DFT results

Crystal; System; Theory; Remark; Result
adlayer of CO on the Al termination of NiAl(100); A = 1.0 nm²; rev-vdW-DF2; not checked against measurements; "coverage-averaged adsorption energy at 1.0/nm², per adsorbate, negative when stable -1.83 eV; coverage-averaged adsorption energy at 3.0/nm², per adsorbate, negative when stable -1.72 eV; coverage-averaged adsorption energy at 4.0/nm², per adsorbate, negative when stable -1.69 eV; coverage-averaged adsorption energy at 5.0/nm², per adsorbate, negative when stable -1.52 eV; coverage-averaged adsorption energy at 10.0/nm², per adsorbate, negative when stable -1.02 eV; coverage-averaged adsorption energy at 12.1/nm², per adsorbate, negative when stable -0.95 eV"
Al/Cu-terminated η2-CuAl(001) slab (axes b < c < a) with adsorbed AlCl; A = 1.23 nm²; RPBE//rev-vdW-DF2; not checked against measurements; "coverage-averaged adsorption energy at 6.5/nm², per adsorbate, negative when stable -1.61 eV; coverage-averaged adsorption energy at 8.1/nm², per adsorbate, negative when stable -1.46 eV"
adlayer of CO on the Al-terminated (110) facet of ZrAl₃ in the D0₂₃ structure; A = 1.47 nm²; r²SCAN+rVV10//rev-vdW-DF2; not checked against measurements; "coverage-averaged adsorption energy at 0.7/nm², per adsorbate, negative when stable -1.06 eV; coverage-averaged adsorption energy at 2.0/nm², per adsorbate, negative when stable -1.04 eV; coverage-averaged adsorption energy at 4.1/nm², per adsorbate, negative when stable -0.91 eV; coverage-averaged adsorption energy at 6.1/nm², per adsorbate, negative when stable -0.88 eV; coverage-averaged adsorption energy at 8.2/nm², per adsorbate, negative when stable -0.87 eV; coverage-averaged adsorption energy at 10.2/nm², per adsorbate, negative when stable -0.86 eV"
1,3-cyclohexadiene on Ir(100); 1.86 nm² cell, chd: 1,3-cyclohexadiene; RPBE//rev-vdW-DF2; "not checked against measurements; a forced packing, past saturation"; "coverage-averaged adsorption energy at 3.2/nm², per adsorbate, negative when stable -0.45 eV; coverage-averaged adsorption energy at 4.3/nm², per adsorbate, negative when stable 0.48 eV"